At the HISS level, a Ga vacancy near the interface of pseudomorphic Al0.25Ga0.75N on GaN(0001) (3.6 Å into the GaN from interface 1, the Ga face, (0001), of GaN against Al0.25Ga0.75N, at a site bonded to 4 N, Fermi level at the VBM of GaN, against α-Ga) (remark: one site in one model; a hybrid's energy for a metal is a doubtful reference; not checked against measurements) shows a ΔEf, charge state 0 of 8.01 eV, a ΔEf, charge state -1 of 9.78 eV, a ΔEf, charge state -2 of 12.06 eV and a ΔEf, charge state -3 of 14.76 eV.
According to HSE06 on r2SCAN geometries, Zn substituting for Si at the Lomer dislocation in Si (Fd-3m, no. 227) (Burgers vector 1/2⟨110⟩, line along ⟨110⟩, glide plane (001), core structure: 5/7 ring, one defect per 15.4 Å of line) (remark: not checked against measurements; the crystal between the cell's cores is strongly sheared) has a thermodynamically stable defect charge state at the core, midgap Fermi level of -2 e, a ground-state charge of the defect in bulk material away from the dislocation, EF at the middle of the band gap of -1 e, an ε(-1/-2) − E_VBM,bulk at the core of 0.49 eV, a (+1/0) transition level above the bulk valence band maximum for the defect in bulk material of 0.04 eV, a (0/-1) transition level above the bulk valence band maximum for the defect in bulk material of 0.23 eV and a (-1/-2) transition level above the bulk valence band maximum for the defect in bulk material of 0.65 eV.
According to r2SCAN molecular dynamics, the recoil ejection of SiH2 from the surface of Si0.5Ge0.5(100)-(2×1), with one H on each dimer atom, then modified (added HF: 2.4 per nm²) (kick along the outward normal to the group SiH2 as a whole, which has 2 Si-Ge bonds to the surface and whose Si lies 2.95 Å below the highest atom, 1.22 nm² cell at 0 K, one trajectory after a recoil of 5.216 eV) has a local moment μ(SiH2) (within atomic spheres, t = 10.3 fs) of 0.00 μB, a local moment μ(SiH2) (within atomic spheres, t = 20.8 fs) of 0.00 μB, a local moment μ(SiH2) (within atomic spheres, t = 34.3 fs) of 0.04 μB, a local moment μ(SiH2) (within atomic spheres, t = 55.3 fs) of 0.04 μB, a local moment μ(SiH2) (within atomic spheres, t = 83.8 fs) of 0.03 μB and a local moment μ(SiH2) (within atomic spheres, t = 115.3 fs) of 0.00 μB.
According to DFT (r2SCAN), a Ta substitutional on Hf adjacent to an O vacancy in hafnium zirconium oxide HfZrO4 (Pc, no. 7) (polar orthorhombic phase, Hf and Zr in alternate (001) planes, charge -1, on the O site with 2 Hf at 2.12 to 2.24 Å and 2 Zr at 2.15 to 2.26 Å, atom: Ta with 6 O at 1.96 to 2.63 Å, part of the defect) (remark: the vacancy's electrons may be shared out unevenly) has a ground-state Bader charge of Ta of 1.73 e.